Computed values

YCuO3 [Pnma], neutral O interstitial, 40-atom cell
functional: DD-RSH-CAM
net spin moment of the cell: 2 μB

CuInSTe [Cc]
functional: WC
remark: doubtful: it includes the strain energy of another functional's geometry
formation energy: -0.30 eV per atom

Ni4Pd3Co2(001) surface [C2/m], 11.0 Å thin film
functional: HSE
density of states within about 0.2 eV of the Fermi level: 0.261 states/eV per atom
spin polarisation near the Fermi level: -24.27 %
largest spin moment on one atom: 2.438 μB

orthorhombic NaBF4(100) surface, 6.8 Å thin film
functional: r²SCAN
mean distance to the nearest neighbour: 1.547 Å
distance between the film's outermost nuclei: 5.569 Å
shortest distance between two atoms: 1.383 Å

Pd2Ca6Ge [P31m], neutral Ca_Pd center, 27-atom supercell, elemental reference states
functional: HSE
remark: doubtful: it includes the strain energy of another functional's geometry
formation energy: 3.50 eV

TiZrSr2O6 [C2/m], neutral Ti_Sr center, 30-atom supercell, elemental reference states
functional: GGA-PBEsol
formation energy: 3.46 eV

In8TeS2Se5 [Pm]
functional: MACE-MPA-0+D3(BJ) (machine-learned potential)
shear modulus (Hill average): 13.66 GPa
Young's modulus (Hill average): 34.67 GPa
Poisson's ratio (Hill average): 0.269

CoHfGe(001) surface [Pnma], 7.1 Å thin film
functional: DFT-LDA
density of states within about 0.2 eV of the Fermi level: 0.746 states/eV per atom

Sr2SeBr2 [R-3m], ultrathin sheet, 2 layers thick
functional: r2SCAN+D3(BJ)
electron affinity: 3.10 eV

Al2B2P3Sb(11-20) surface [R3m], 5.5 Å thin film
functional: PET-OMat-S (machine-learned potential)
surface energy: 0.83 J/m²

AgAs2(001) surface [P21/c], 11.5 Å thin film
functional: GGA-PBEsol
mean distance to the nearest neighbour: 2.463 Å
distance between the film's outermost nuclei: 10.70 Å
shortest distance between two atoms: 2.335 Å

L12 Rh3Ti, Pb_Ti center, on 1 of 8 sublattice sites
functional: DFT-LDA
substitution energy: 2.88 eV

Ti4AlCN2 [P63/mmc]
functional: GGA-PBEsol
elastic constant C33: 365.1 GPa
elastic constant C44: 152.3 GPa
Poisson's ratio (Hill average): 0.205

Ni2CoFe3Ge3 [Amm2]
functional: HSE12
density of states within about 0.4 eV of the Fermi level: 0.224 states/eV per atom
spin polarisation near the Fermi level: -4.44 %
largest spin moment on one atom: 3.202 μB

Sn4AgPd(101) surface [P4/mmm], 7.6 Å thin film
functional: HISS
remark: doubtful: it includes the strain energy of another functional's geometry
surface energy: 0.48 J/m²

Hf5TiC5N [P2/m], neutral H_i center, 24-atom supercell, elemental reference states
functional: HSE
remark: doubtful: it includes the strain energy of another functional's geometry
formation energy: 1.14 eV